| crystal | symmetry | functional | result |
|---|---|---|---|
| MgGa2S2Te2 | P1, triclinic | r2SCAN | ρ 4.190 g/cm³; average nearest-neighbor distance ⟨d_NN⟩ 2.417 Å; lattice parameter a 5.795 Å; lattice parameter b 5.980 Å; c-axis lattice parameter 6.756 Å; average distance from S to its 3 nearest neighbors 2.363 Å |
| ordered Cs0.5K0.5ScTe2 | C2/m, monoclinic | r2SCAN | ρ 4.617 g/cm³; average nearest-neighbor distance ⟨d_NN⟩ 3.131 Å; lattice parameter a 34.95 Å; lattice parameter b 4.335 Å; c-axis lattice parameter 7.504 Å; β angle of the conventional unit cell 102.3 deg |
| CaPbBi2As2O12 | C2 | r2SCAN | ρ 6.726 g/cm³; average nearest-neighbor distance ⟨d_NN⟩ 1.950 Å; lattice parameter a 11.63 Å; lattice parameter b 9.104 Å; c-axis lattice parameter 5.254 Å; β angle of the conventional unit cell 116.7 deg |
| AgRh3NiPt4 | Fmm2, orthorhombic | r2SCAN | ρ 15.84 g/cm³; average nearest-neighbor distance ⟨d_NN⟩ 2.660 Å; lattice parameter a 3.871 Å; lattice parameter b 11.73 Å; c-axis lattice parameter 11.60 Å; average distance from Pt to its 12 nearest neighbors 2.762 Å |
| ordered Hf0.25Zr0.75TaNb | Cm, monoclinic | r2SCAN | ρ 11.01 g/cm³; average nearest-neighbor distance ⟨d_NN⟩ 2.860 Å; lattice parameter a 14.51 Å; lattice parameter b 4.743 Å; c-axis lattice parameter 8.227 Å; β angle of the conventional unit cell 124.5 deg |
| ZrTiCoGe | Pmc2_1, orthorhombic | r2SCAN | ρ 6.904 g/cm³; average nearest-neighbor distance ⟨d_NN⟩ 2.532 Å; lattice parameter a 3.701 Å; lattice parameter b 5.258 Å; c-axis lattice parameter 6.690 Å; average distance from Zr to its 7 nearest neighbors 2.694 Å |
| Ti3SiO8 | P3m1 | HSE06 | ρ 1.881 g/cm³; average nearest-neighbor distance ⟨d_NN⟩ 1.718 Å; lattice parameter a 5.694 Å; c-axis lattice parameter 9.423 Å; average distance from Si to its 4 nearest neighbors 1.628 Å; average distance from Ti to its 4 nearest neighbors 1.794 Å |
| ordered Mg0.25Hg0.25Zn0.5Te0.75Se0.25 | P1, triclinic | HSE06 | ρ 5.659 g/cm³; average nearest-neighbor distance ⟨d_NN⟩ 2.598 Å; lattice parameter a 6.235 Å; lattice parameter b 6.240 Å; c-axis lattice parameter 7.564 Å; average distance from Te to its 4 nearest neighbors 2.734 Å |
| Sc4VFe3O12 | P-1 | r2SCAN | ρ 4.777 g/cm³; average nearest-neighbor distance ⟨d_NN⟩ 1.983 Å; lattice parameter a 5.053 Å; lattice parameter b 5.382 Å; c-axis lattice parameter 7.547 Å; average distance from V to its 6 nearest neighbors 1.945 Å |
| ordered GeTe0.25Se0.75 | R-3m, rhombohedral | rVV10 | ρ 5.108 g/cm³; average nearest-neighbor distance ⟨d_NN⟩ 2.636 Å; lattice parameter a 7.845 Å; c-axis lattice parameter 23.97 Å; average distance from Te to its 3 nearest neighbors 2.785 Å; average distance from Se to its 3 nearest neighbors 2.619 Å |
| Mg2InAsN4 | Pmn2_1, orthorhombic | r2SCAN | ρ 4.783 g/cm³; average nearest-neighbor distance ⟨d_NN⟩ 1.910 Å; lattice parameter a 6.609 Å; lattice parameter b 5.788 Å; c-axis lattice parameter 5.343 Å; average distance from As to its 4 nearest neighbors 1.810 Å |
| K2Na2CuPdS4 | Cm, monoclinic | r2SCAN | ρ 3.160 g/cm³; average nearest-neighbor distance ⟨d_NN⟩ 2.617 Å; lattice parameter a 11.18 Å; lattice parameter b 3.554 Å; c-axis lattice parameter 11.17 Å; β angle of the conventional unit cell 90.85 deg |
| PtZn5Co3 | Imm2, orthorhombic | PBEsol | ρ 10.43 g/cm³; average nearest-neighbor distance ⟨d_NN⟩ 2.538 Å; lattice parameter a 3.694 Å; lattice parameter b 7.728 Å; c-axis lattice parameter 7.794 Å; average distance from Zn to its 12 nearest neighbors 2.595 Å |
| Co3Cu5 | P2/m, monoclinic | PBEsol | ρ 9.347 g/cm³; average nearest-neighbor distance ⟨d_NN⟩ 2.442 Å; lattice parameter a 5.028 Å; lattice parameter b 3.515 Å; c-axis lattice parameter 5.459 Å; β angle of the conventional unit cell 114.4 deg |
| Cd2Zn4S3Se3 | Cm, monoclinic | r2SCAN | ρ 4.937 g/cm³; average nearest-neighbor distance ⟨d_NN⟩ 2.416 Å; lattice parameter a 17.67 Å; lattice parameter b 3.987 Å; c-axis lattice parameter 8.038 Å; β angle of the conventional unit cell 103.2 deg |
| Nb6CuPb | Pm-3, cubic | r2SCAN | ρ 9.604 g/cm³; average nearest-neighbor distance ⟨d_NN⟩ 2.616 Å; average distance from Cu to its 12 nearest neighbors 2.902 Å; average distance from Pb to its 12 nearest neighbors 2.948 Å |